Calculated properties

MnRhCd₂ [#225], external pressure of 3 GPa by LDA → net spin moment 0.89 μB per atom
InCrBr3 [P21/c] by HSE06 → net spin moment 0.80 μB per atom
GdMnGe₂O₇ [#67] by PBE+U → net spin moment 1.00 μB per atom
TaMoCo₄Ni₂ [#38], (010)-plane biaxial strain: +1.6% by PBE → net spin moment 0.12 μB per atom
Fe₃CoPt₄Ni₄ [#25] by r2SCAN → net spin moment 1.35 μB per atom
L12 Fe3Ni [Pm-3m], -1% uniaxial strain along [001] by WC → net spin moment 1.42 μB per atom
Cs₂AuMnF₆ [#225] by r2SCAN → net spin moment 0.40 μB per atom
CuAlCr₄S₈ [#216], (111)-plane biaxial strain: +1% by PBE → net spin moment 0.85 μB per atom
MnFe₂Co₂ [#69], (001)-plane biaxial strain: +2.25% by PBEsol → net spin moment 2.07 μB per atom
PtCoNi2B2 [Fmm2] by LDA → net spin moment 0.13 μB per atom
K2NiF4 [I4/mmm] by revPBE+U → net spin moment 0.00 μB per atom
LiIrF₆ [#148] by rSCAN → net spin moment 0.25 μB per atom
V₂SSe₂ [#164], external pressure of 4 GPa by LDA → net spin moment 0.00 μB per atom
ordered NaMnP₀.₅As₀.₅ [#99], ferromagnetic (100) planes stacked antiferromagnetically by r2SCAN → net spin moment 0.00 μB per atom
KLaRu₂O₆ [#121], (001) plane strained biaxially by +1.5%, remaining dimensions unchanged by LAK → net spin moment 0.40 μB per atom
CaMnSi [#129], +1.5% strain along [001], no Poisson relaxation by LDA → net spin moment 0.62 μB per atom
FeGeSi [Fmmm], +3% biaxial strain in the (001) plane by LDA → net spin moment 0.00 μB per atom
MnCrAsCl [#156], external pressure of 4 GPa by PBE → net spin moment 1.78 μB per atom
V2GeO4F2 [Pnma], -2% biaxial strain in the (100) plane by HSE06 → net spin moment 0.44 μB per atom
CuAgCr₂Ti₂S₈ [#44] by HSE06 → net spin moment 0.43 μB per atom
ZnFeO₂ [#123] by rev-vdW-DF2 → net spin moment 0.74 μB per atom
CoAg [P-6m2] by r2SCAN → net spin moment 0.89 μB per atom
InCr₂Mn₃O₉ [#185] by r2SCAN → net spin moment 1.20 μB per atom
VOBr, sheet, +4% uniaxial strain along a shortest lattice vector, other dimensions held by PBEsol → net spin moment 0.67 μB per atom